| formula | space group | system | functional | average outward movement of the atoms coordinating the defect site [Å] | maximum displacement of a host atom from its unrelaxed position [Å] |
|---|---|---|---|---|---|
| Si7C4Ge3 | P1 | neutral carbon vacancy defect (VC) (site 2 of 4), 28-atom simulation cell | r2SCAN | -0.227 | 1.358 |